DFT results

MACE-MPA-0 (machine-learned potential) predicts that Ag₂Ni₃Sn₂ [No. 8] has a bulk modulus of 83 GPa.
vdW-DF2 gives an isolated sheet of WMoTe₄ [No. 51] (1 layer) a mean electron mass of 0.49 m_e.
r2SCAN meta-GGA gives Pb₂TeS [No. 166] a calculated band gap of 0.9 eV.
DFT (PBEsol) predicts that the neutral C_Si defect (next to 4 Ge) in Si₃CGe₂ [No. 119] (30-atom cell) has a density of states within about 0.4 eV of the Fermi level of 0.137 states/eV per atom.
rigid-ion Morse (force field) predicts that Si2GeO6 [C2] has a volume of 14 Å³/atom.
optB86b-vdW predicts that the neutral v_Ru defect in pyrite-type RuTe₂ (24-atom cell) has a net spin moment of the cell of 0.001 μB and a largest spin moment on one atom of 0.000 μB.
DFT (PBE) gives the (112̄0) facet of wurtzite InSb (4.6 Å film) a surface energy of 0.3 J/m2.
DFT (PBE) predicts that N substituting for O in OsO3 [Pm-3m] (1 in 24) (remark: doubtful) has a substitution energy of 2.6 eV.
Measurements on SiO2 (amorphous) find an ionisation energy of 9.4 eV. PW91 gives the (0001) facet of α-quartz SiO₂ (7.4 Å film) an ionization energy of 8.2 eV.
DFT-LDA gives the (001) facet of CoNiGeSi [No. 4] (9.2 Å film) (remark: doubtful: it includes the strain energy of another functional's geometry) a surface energy of 1.5 J/m2.
DFT (PBEsol) gives the In_Sc defect in Sc₂AgGeN₄ [No. 187] (1 in 8) (remark: doubtful) a density of states within about 0.4 eV of the Fermi level of 0.221 states/eV per atom.
PBE0 predicts that the Sb_Se defect (site 2 of 3) in InGa₃TeSe₃ [No. 156] (1 in 12) (remark: doubtful) has a net spin moment of the cell of 0.010 μB and a largest spin moment on one atom of 0.002 μB.
PBE+D3(BJ) gives an isolated sheet of ZrTiSe₃Te [No. 6] (3 layers) a mean distance to the nearest neighbour of 2.620 Å, a height between the outermost atoms of 15.90 Å and a mean spacing of the layers of 6.193 Å.
r2SCAN meta-GGA predicts that the Hg_Ga defect (site 2 of 4) in Ga₄B₂P₅Sb [No. 156] (1 in 16) (remark: doubtful: it includes the strain energy of another functional's geometry) has a substitution energy of 1.9 eV.
PET-OMat-S+D3(BJ) (machine-learned potential) gives Cs substituting for K (20-fold site) in K3NaS2O8 [P-3m1] (1 in 9) a substitution energy of 0.5 eV.
DFT (PBEsol) predicts that the Sc_Hf defect (site 2 of 2) in Hf₃ZrO₈ [No. 25] (1 in 6) has a lattice constant a of 3.579 Å, a lattice constant b of 7.171 Å, a lattice constant c of 5.113 Å, a mean distance from the doped site to its 4 nearest neighbours of 2.090 Å and a change in volume per atom of -0.056 %.
DFT (PBEsol) gives a neutral In vacancy (6-fold site) in CdIn2O4 [Imma] (28-atom cell) a net spin moment of the cell of 3 μB and a largest spin moment on one atom of 0.273 μB.
DFT (PBEsol) predicts that Ba₂SbTaO₆ [No. 123] has a density of states within about 0.4 eV of the Fermi level of 0.122 states/eV per atom.
r2SCAN meta-GGA gives the As_Se defect in Hg₃SeTe₂ [No. 119] (1 in 5) a substitution energy of 1.1 eV.
r2SCAN meta-GGA gives Cl substituting for N (site 2 of 2) in delta-MoN [P63mc] (1 in 16) a substitution energy of 3.7 eV.
HSE06 hybrid DFT predicts that the (11-20) surface of In3GaN4 [R3m] (8.6 Å film) has a calculated smallest direct gap of 1.368 eV.
RPBE gives the (100) facet of W₂MoSi₆ [No. 12] (15.6 Å film) (remark: doubtful: it includes the strain energy of another functional's geometry) a surface energy of 2.4 J/m2.
PBE+D3(BJ) gives the Cl_Te defect (site 3 of 3) in Bi₂TeSe [No. 156] (1 in 9) a lattice constant a of 4.330 Å, a lattice constant c of 22.93 Å, a mean distance from the doped site to its 6 nearest neighbours of 3.202 Å and a change in volume per atom of -0.014 %.
r2SCAN meta-GGA predicts that the F_O defect (1-fold site) in PbTi₂SnO₆ [No. 99] (16.7% F) has a lattice constant a of 5.570 Å, a lattice constant c of 4.280 Å and a mean distance from the doped site to its nearest neighbour of 2.049 Å.
DFT (PBE) predicts that the F_N defect (next to 3 Ti and 3 Zr) in HfZrTiN₃ [No. 156] (1 in 12) (remark: doubtful: it includes the strain energy of another functional's geometry) has a substitution energy of 0.2 eV.
DFT-LDA predicts that a neutral Hf vacancy in a sheet of HfNbS4 (under +1% of biaxial strain in its plane, 36-atom cell) has a work function of 5.9 eV.
vdW-DF-cx predicts that the Mo_Nb defect (site 2 of 2) in LaYNb₂O₈ [No. 5] (1 in 4) has a net spin moment of the cell of 1 μB and a largest spin moment on one atom of 0.695 μB.
DFT (PBE) gives Ta₆CN₅ [No. 38] a volume of 12 Å³/atom.
LAK gives MgZnSe2 [R3m] a calculated band gap of 2.5 eV.
DFT (PBEsol) gives NiCu₄Al₅ [No. 8] a density of states within about 0.2 eV of the Fermi level of 0.239 states/eV per atom.
PET-OMat-S (machine-learned potential) predicts that Fe₄Co [No. 166] has an energy of formation of 0.1 eV/atom.
vdW-DF-cx predicts that the (101̄0) facet of Pt₂Al₃ [No. 164] (14.6 Å film) has a density of states within about 0.2 eV of the Fermi level of 0.249 states/eV per atom.